Simulation summary

Pb9SnBi2 (space group P4/mmm, no. 123); DFT (r2SCAN) (remark: doubtful: the k-mesh, or the interpolation on it, may be too coarse); average DOS within approximately ±0.4 eV of the Fermi level 0.468 states/eV per atom
Ni2Cu7Sn3 (space group Imm2); r2SCAN+rVV10; average DOS within approximately ±0.4 eV of the Fermi level 0.341 states/eV per atom
iron (space group Fm-3m, no. 225), spins tetrahedral; DFT (PBEsol) (remark: doubtful); average DOS within approximately ±0.4 eV of the Fermi level 1.519 states/eV per atom; relative energy ΔE (FM start = 0) -11.86 meV per Fe atom
La2Cu2O5 (space group Pbam); rev-vdW-DF2; average DOS within approximately ±0.4 eV of the Fermi level 0.242 states/eV per atom
YSi3 (space group Pm-3m, no. 221); GAM; average DOS within approximately ±0.4 eV of the Fermi level 0.357 states/eV per atom
Ba2CoZnN2 (space group Pmmm, no. 47); PBEsol+SOC; average DOS within approximately ±0.4 eV of the Fermi level 0.361 states/eV per atom; maximum local spin moment 0.651 μ_B; largest orbital moment magnitude on any atom 0.047 μ_B
MnPd3Ag4 (space group Immm), no spin; MS1; average DOS within approximately ±0.4 eV of the Fermi level 1.032 states/eV per atom
Ti5Co6Ni (space group Immm, no. 71); MS-PBEl; average DOS within approximately ±0.4 eV of the Fermi level 0.743 states/eV per atom
Ba4NiAgO8 (space group Cmmm, no. 65); r2SCAN-L; average DOS within approximately ±0.4 eV of the Fermi level 0.763 states/eV per atom; spin polarization near EF -21.31 %; maximum local spin moment 0.221 μ_B
UPt4B (space group P6/mmm, no. 191), +0.5% biaxial strain in the (11-20) plane; DFT (LDA); average DOS within approximately ±0.4 eV of the Fermi level 1.514 states/eV per atom; spin polarization near EF 75.40 %; maximum local spin moment 1.983 μ_B; mean in-plane normal stress in the tension-positive convention 2.339 GPa
Pd3Ge (space group Pmmn); DFT (r2SCAN); average DOS within approximately ±0.4 eV of the Fermi level 0.433 states/eV per atom
TiCr2Ag9 (space group P4/mmm, no. 123), on the lattice of TiCr2Pt9; hybrid DFT (HSE06); average DOS within approximately ±0.4 eV of the Fermi level 0.306 states/eV per atom; spin polarization near EF -9.36 %; maximum local spin moment 4.149 μ_B
Ta2MoWCo8 (space group P-4m2, no. 115); DFT (PBEsol); average DOS within approximately ±0.4 eV of the Fermi level 1.596 states/eV per atom
Ba3Ag3Cd2GaGe6 (space group F222, no. 22); optB88-vdW; average DOS within approximately ±0.4 eV of the Fermi level 0.289 states/eV per atom
Ba3Mn2FeO9 (space group P3m1), -1.5% biaxial strain in the (0001) plane; DFT (r2SCAN); average DOS within approximately ±0.4 eV of the Fermi level 0.435 states/eV per atom; spin polarization near EF 30.55 %; maximum local spin moment 3.503 μ_B; strain energy 6.472 meV/atom; mean in-plane normal stress in the tension-positive convention -5.440 GPa
indium(I) selenide (space group Pnnm, no. 58); DFT (r2SCAN); average DOS within approximately ±0.4 eV of the Fermi level 0.292 states/eV per atom